gas-phase dissociative ionization e⁻ + Ir(Me-amd)(C2H4)2 → Ir(C2H4)2 + Me-amd⁺ (rearranged) + 2 e⁻, Me-amd: N,N'-dimethylacetamidinato; r²SCAN-D4//ωB97X-D3(BJ) (remark: not checked against measurements); reaction threshold energy from thermochemistry at 0 K 11.64 eV
gas-phase dissociative ionization e⁻ + TiCl(OMe)2 → TiCl(OMe)⁺ + OCH3 + 2 e⁻; B2GP-PLYP-D3(BJ)//ωB97X-D3(BJ) (remark: not checked against measurements); reaction threshold energy from thermochemistry at 0 K 11.76 eV
the gas-phase dissociative ionization e⁻ + Co(O)H → CoH⁺ + O + 2 e⁻; ωB97M-V//ωB97X-D3(BJ) (remark: not checked against measurements; unsure, as CCSD(T) disagrees); reaction threshold energy from thermochemistry at 0 K 11.72 eV
ionizing collision of an electron with a free ZnHBr molecule producing ZnBr + H⁺ + 2e; ωB97M-V//ωB97X-D3(BJ) (remark: not checked against measurements); reaction threshold energy from thermochemistry at 0 K 16.82 eV
the gas-phase dissociative electron attachment e⁻ + ZnH(NiPr2) → Zn(NiPr2) + H⁻; r²SCAN-D4//ωB97X-D3(BJ) (remark: not checked against measurements); reaction threshold energy from thermochemistry at 0 K 2.76 eV
gas-phase ion-pair formation e⁻ + GaMe(NMe2) → Ga(NMe2)⁺ + CH3⁻ + e⁻; CCSD(T)//ωB97X-D3(BJ) (remark: not checked against measurements); reaction threshold energy from thermochemistry at 0 K 8.57 eV
the gas-phase dissociative ionization e⁻ + ZnMe2(OMe2) → ZnMe2 + Me2O⁺ + 2 e⁻; ωB97M-V//ωB97X-D3(BJ) (remark: not checked against measurements); reaction threshold energy from thermochemistry at 0 K 9.98 eV
gas-phase dissociative ionization e⁻ + Ni(vtms)(CO)2 → Ni(vtms)(CO)⁺ (rearranged) + CO + 2 e⁻, vtms: vinyltrimethylsilane; B2GP-PLYP-D3(BJ)//ωB97X-D3(BJ) (remark: not checked against measurements; the double hybrid and the other functionals disagree); reaction threshold energy from thermochemistry at 0 K 9.85 eV
Br-atom loss on electron ionization of gaseous GeClBr3 (products: GeClBr2⁺ + Br + 2 e⁻); PBE0-D3(BJ)//ωB97X-D3(BJ) (remark: not checked against measurements); reaction threshold energy from thermochemistry at 0 K 11.32 eV
polar dissociation of an isolated SeF4 molecule to SeF3⁺ and F⁻ by electron impact; CCSD(T)//ωB97X-D3(BJ) (remark: not checked against measurements); reaction threshold energy from thermochemistry at 0 K 9.28 eV
gas-phase dissociative electron attachment e⁻ + Ru(dmae)2 → Ru(dmae) + dmae⁻, dmae: 2-dimethylaminoethoxo; r²SCAN-D4//ωB97X-D3(BJ) (remark: not checked against measurements; a ground state's spin is unsure); reaction threshold energy from thermochemistry at 0 K 3.39 eV
the gas-phase ion-pair formation e⁻ + MoOCl(NEtMe) → MoO(NEtMe)⁺ + Cl⁻ + e⁻; ωB97M-V//ωB97X-D3(BJ) (remark: not checked against measurements; a ground state's spin is unsure); reaction threshold energy from thermochemistry at 0 K 7.93 eV